First-principles data

According to HSE06-D3(BJ)//r2SCAN+rVV10 with a ωB97M-V cluster correction, the etch step (*Si)(*SiH)2SiF + HCl(g) → (*SiH)2SiClF + *SiH (HCl breaking the Si-Si back bond) on H/Si(110) at a coverage of one H on every top-layer Si atom (computational cell spanning 1.25 nm² in the surface plane) (remark: not checked against measurements) has an adsorption energy before reaction (negative if bound) of -0.23 eV and a reaction energy (from the separated reactants to the product) of -0.68 eV.